DFT results

Q: What does r²SCAN give for the v_Sn⁰ defect in Sn₄Rh in I4₁/acd?
A: The net magnetic moment of the vacancy supercell relative to the pristine supercell is 0.00 μ_B.

Q: What does r²SCAN give for the (111) surface of NiIr7 in Fm-3m?
A: The E_ad (intact H₂O, r2SCAN) is -0.46 eV.

Task: estimate the r²SCAN result for Ba23Pt11Au2O36 in Pm.
Answer: density 8.15 g/cm3, energy relative to competing phases 53 meV per atom, cohesive energy 5.11 eV atom⁻¹ and total DOS at the Fermi energy 0.12 per eV per atom

Q: What does r²SCAN give for the (110) surface of Nb₅S₄ in I4/m (remark: on (110), next to Nb)?
A: The ΔE‡_diss(H₂*, r²SCAN) is 0.36 eV, the r2SCAN transition-state energy for H₂ dissociation is 0.02 eV and the energy of dissociatively adsorbed H₂ with adjacent fragments, using the r²SCAN functional is -0.13 eV.

Task: estimate the r2SCAN+rVV10 result for scheelite YLiF₄.
Answer: density 4.05 g/cm3, energy relative to competing phases 1 meV per atom and cohesive energy 5.68 eV atom⁻¹
When YLiF4 (I41/a) is measured, the density is 3.99 g/cm³ (scheelite, 300 K).

Task: estimate the RPBE result for the (100) surface of Co₂SbTe₂Se in P2₁/c (slab: large).
Answer: DFT-RPBE adsorption energy E_ads of Cl -0.33 eV

Task: estimate the r2SCAN+rVV10 result for CuPt-ordered In₀.₅Ga₀.₅As in R3m.
Answer: density 5.49 g/cm3, energy relative to competing phases 34 meV per atom and cohesive energy 3.32 eV atom⁻¹

Task: estimate the r2SCANh result for K12PbTi11S30 in P1.
Answer: volume 24.6 Å³ per atom

Task: estimate the r²SCAN result for Ba3Si2O5Br4 in P4212.
Answer: density 3.92 g/cm3, energy relative to competing phases 44 meV per atom and cohesive energy 5.34 eV atom⁻¹

Task: estimate the r²SCAN result for CsHf10RhZn3Bi4 in P4mm.
Answer: formation energy -0.31 eV atom⁻¹

Task: estimate the r2SCAN+rVV10 result for 2H-SiC in P6₃mc.
Answer: G 201 GPa and E 467 GPa
As measured, SiC (hexagonal (α), P63mc) has a shear modulus of 168.3 GPa (293 K). As measured, SiC (phase not stated) has a Young's modulus of 450 GPa (approximate).

Task: estimate the r²SCAN result for Ti2ZnSb3 in P-4m2 (remark: the magnetic order is undecided).
Answer: largest local moment 0.31 μ_B, saturation magnetization 0.00 T, absolute spin polarisation at the Fermi level 0.00 % and energy change from FM to the most stable non-FM ordering -2.7 meV per magnetic atom

Q: What does r²SCAN give for PtSbTe in P213?
A: The magnetic moment is 0.00 μB per atom.

Q: What does HSE06 give for CaBi2MgCdI2Br10 in C2?
A: The calculated smallest direct band-gap energy E_g,dir is 3.67 eV.

Task: estimate the r2SCAN+rVV10 result for In₃SeS₂ in Cmcm.
Answer: formation energy -0.68 eV atom⁻¹

Task: estimate the r²SCAN result for the (011) surface of Ti2GaGeC in Pnma.
Answer: surface energy γ 1.54 J m-2